First-principles data

Formula	Space group	System	Functional	Remark	Result
Cl (chlorine)	I4/mmm	-	vdW-DF2	-	average DOS within approximately ±0.2 eV of the Fermi level 0.548 states/eV per atom; average v_F 9.533 10⁵ m/s
U2Ni3Al	P63/mmc	-	r²SCAN	doubtful; without LO-TO splitting	top zone-centre optical mode 362 cm-1
ZrZnPbAl	Pmmm	-0.8% biaxial strain in the (001) plane	r²SCAN	-	average DOS within approximately ±0.2 eV of the Fermi level 0.418 states/eV per atom; strain energy per atom 0.956 meV atom⁻¹; average in-plane normal stress (+ tensile, − compressive) -0.829 GPa
LaAuGa2Al4	P4/mmm	-	PBEsol+D3	-	ΔH_f -0.50 eV per atom
Pd2Ge	I4/mmm	-	r²SCAN-L	-	cell volume per atom 16.8 Å³/atom
Ge3Si4C3	R3m	uniaxially strained by +4.5% along [11-20]	GFN1-xTB (tight binding)	-	computed energy gap 0.00 eV
Tl2PdF3I	Amm2	-	GGA-PBEsol	-	cell volume per atom 22.0 Å³/atom
Cu2Ga3Sn	Cmmm	-	PET-OMAD-S (machine-learned potential)	-	ΔH_f 0.09 eV per atom